Compound; Symmetry; Case; Theory; Remark; Result
W(110), with half a layer of O in threefold hollows (2×1); -; "etch step *W + *OH + HF(g) → *W-F + H2O(g) (HF turning OH into H2O; once the site has reacted with 1 HF), A = 1.13 nm² per surface cell"; rev-vdW-DF2//r²SCAN+rVV10; "not checked against measurements; a better way to the gas may need less"; effective activation energy E_a,eff (largest uphill climb from any state to a later one, desorption included) 0.98 eV
gaseous GaCl2(StBu); -; name: (tert-butanethiolato)dichlorogallium; binary-encounter-Bethe (BEB) theory on Hartree-Fock orbitals with an ωB97M-V threshold; not checked against measurements; "total electron impact ionisation cross-section at 70 eV 22.0 Å²; total electron impact ionisation cross-section at 100 eV 21.3 Å²; total electron impact ionisation cross-section at 200 eV 16.9 Å²; total electron impact ionisation cross-section at 500 eV 9.96 Å²; total electron impact ionisation cross-section at 1000 eV 6.09 Å²"
amorphous InGaZnO4 network; -; reaction Zn-O + HF → Zn-F + H-O of one molecule with one Zn-O bond, at one 2 Å bond picked for a low transition state, with the attacked Zn bonded to 4 O, and the leaving O to 1 Ga, 2 Zn and 1 In at angles of 111°, 120° and 122° to the bond; PBE0-D3(BJ) on r²SCAN+rVV10 geometries; a learned potential made the glass; calculated HOMO–LUMO gap at Γ of the initial molecule-free cell 3.24 eV
hydroxylated α-Al2O3(0001), with 15.3 bridging OH per nm²; -; "band of the bend of OH bonded to two Al (mixed with the Al-O stretch of OH bonded to two Al; the 5th highest in wavenumber of 5 such; 2 modes per cell) at the reacting site after the step O-H* + MoCl5 → O-MoCl4* + HCl, 1.4 nm² cell"; rev-vdW-DF2; "not checked against measurements; the product may have lower forms; less sure, as it couples to atoms that were held"; surface-normal component of the infrared intensity per cell 22 km/mol
gaseous GaBr; -; name: gallium monobromide; ωB97M-V//ωB97X-D3(BJ); not checked against measurements; "adiabatic ionization energy (AIE) 9.60 eV; E(neutral) − E(anion) with both at the neutral equilibrium geometry 0.14 eV; AEA 0.28 eV; anion vertical detachment energy 0.39 eV"
the transition state of the gas-phase silylation Si(OCH3)4 + SiH4 → CH3OSi(OCH3)(SiH3)OCH3 + CH3OH; -; singlet path; ωB97X-D3(BJ); -; "r(H–O) for the bond being formed 1.07 Å; BO_Mayer(H–O) of the forming bond 0.65"
single Sn atom on freestanding 1H-MoS2 monolayer with two adjacent S column vacancies (four S atoms missing); -; -; r²SCAN+rVV10; this method missed its lab check; "ΔE_TS for atom permeation, referenced to the gas-phase atom -1.13 eV; energy change on moving one Sn atom from the bulk to the transition state for crossing the sheet 2.26 eV; energy relative to an adatom on the pristine sheet at the transition state for passing through 0.05 eV"
the reaction MoOCl4* + AlH3* → AlH3Cl* + MoOCl3* on Mo(110); -; -; RPBE//rev-vdW-DF2; "the barrier may be far too high, as the path may not begin at the reactant's lowest pose; only an estimate, as no saddle converged"; activation barrier with respect to the separately adsorbed reactants 0.85 eV
S–Y pair (neutral atoms, isolated); -; in the lowest electronic state located; scalar-relativistic r²SCAN; -; "highest occupied molecular orbital (HOMO) energy at r = 0.5 Å -4.27 eV; highest occupied molecular orbital (HOMO) energy at r = 0.6 Å -4.04 eV; highest occupied molecular orbital (HOMO) energy at r = 0.7 Å -4.43 eV; highest occupied molecular orbital (HOMO) energy at r = 0.8 Å -4.24 eV; highest occupied molecular orbital (HOMO) energy at r = 0.9 Å -2.86 eV; highest occupied molecular orbital (HOMO) energy at r = 1 Å -3.31 eV"
amorphous In-Ga oxide (In:Ga = 2:1); -; Ga atom (bonded to 4 O at 1.81 to 1.92 Å), defect-free, quenched sample 1; HSE06 on r²SCAN geometries; "such values missed their lab check; a learned potential made the glass"; C_Q(⁷¹Ga) -25.0 MHz
tetragonal Ta2Si (ditantalum silicide); I4/mcm; Ta interstitial, most stable open-site configuration found, dumbbells excluded; r²SCAN + dilute-defect thermodynamics; not checked against measurements; "E_f^eff (300 °C, stoichiometric) 8.18 eV; E_f^eff (300 °C, 0.2 at.% excess Si) 9.09 eV; E_f^eff (300 °C, 0.2 at.% excess Ta) 6.97 eV"
clean, flat face-centered cubic Rh(110) surface; -; cell cross-section parallel to the surface: 123 Å²; r²SCAN; -; outermost interlayer spacing change (+ expansion, − contraction) -11.1 %
P substituting for Si at the coincidence interface of tetragonal MoSi2(110) with Si-terminated 3C-SiC(111); -; solute on an Si site, 1.0 Å from the interface, 0.71 nm²/solute, 4:9 matched surface cells, rotated 0.1°, SiC strained by -2%/-2.3%; r²SCAN; "not checked against measurements; an idealized interface, with no sites tried inside the SiC"; segregation energy relative to a substitutional site in bulk MoSi2 (negative = favorable segregation) -0.69 eV
fluorinated monoclinic HfO2(-111), with 18.3 F per nm²; -; one impact of a neutral 5 eV H atom, incident along the normal, aimed at a point 0.1 Å from the highest Hf atom, on a line that passes 0.54 Å from F 1.8 Å above the top and 0.10 Å from Hf at the top, slab at 0 K; r²SCAN molecular dynamics; "not checked against measurements; one trajectory, not a mean"; number of target bonds broken and not re-formed 0.00
bare C54-phase TiSi2(001); -; "reaction Hf(NEtMe)4 → C12H31HfN4* + H* (by C-H scission, with further changes of bonds; Hf(NEtMe)4 = tetrakis(ethylmethylamido)hafnium), slab cell with a surface area of 1.57 nm²"; optB88-vdW//r²SCAN+rVV10; "r2SCAN+rVV10 missed its lab check on barriers; includes a rearrangement of the surface; other bonds change too; the slab has a lower form"; transition-state energy relative to the adsorbed state 1.17 eV
gas-phase reaction ZrCl4(PMe3) → ZrCl4 + PMe3; -; -; a collision-limit estimate on r²SCAN-D4//PBE0-D3(BJ); not checked against measurements; "maximum possible log10 k∞ at 200 °C, k∞ in s⁻¹ 7.5; maximum possible log10 k∞ at 300 °C, k∞ in s⁻¹ 9.4; maximum possible log10 k∞ at 400 °C, k∞ in s⁻¹ 10.7"